| formula | symmetry | system | theory | remark | substitutional energy [eV] |
|---|---|---|---|---|---|
| FeNiGa2 | P4/mmm | zinc-for-iron substitution, 1 in every 8 substituted | MACE-MPA-0 (machine-learned potential) | - | 0.86 |
| InGa5Sb6 | P2 | phosphorus-for-antimony substitution (next to 3 Ga and 1 In), 1 in every 12 substituted | r2SCAN | - | -0.16 |
| BaPtSn3 | I4mm | antimony-for-tin substitution (8-fold site), 1 in every 15 substituted | r2SCAN | - | -0.01 |
| Y4Rh3Au | P4/mmm | lanthanum-for-yttrium substitution (13-fold site), 1 in every 16 substituted | HSE06 | doubtful: it includes the strain energy of another functional's geometry | 0.58 |
| LaPt4Ag | F-43m | palladium-for-platinum substitution, 1 in every 16 substituted | r²SCAN+rVV10 | - | 0.29 |
| CuBS2 | I-42d | As substituting for Cu, 1 in 10 | MACE-MPA-0 (machine-learned potential) | - | 2.69 |
| H6PNO4 | I-42d | germanium-for-phosphorus substitution, 1 in every 4 substituted | SevenNet-l3i5 (machine-learned potential) | doubtful: it relaxed to a cell whose proportions differ from the given one's by over 8% | 3.89 |
| 1T-TiTe2 | P-3m1 | tantalum-for-titanium substitution, 1 in every 9 substituted | rev-vdW-DF2 | - | 1.32 |
| Ga3AlPAs3 | Pmm2 | Si substituting for Al, 1 in 4 | HSE06 | - | 2.38 |
| LaMnAl11 | P-1 | Zn substituting for Al (next to 10 Al), 1 in 22 | PET-OMat-S (machine-learned potential) | - | -0.05 |
| Ta2WAl | P4/mmm | zinc-for-aluminum substitution, 1 in every 8 substituted | MACE-MPA-0 (machine-learned potential) | - | 0.40 |
| hexagonal InGaO3 | P63/mmc | Hg substituting for In, 1 in 8 | PBEsol | - | 4.55 |